Calculations on K2MgSe3SiTe (Cm, #8) with r²SCAN yield a median energy of optical transitions of 6.171 eV.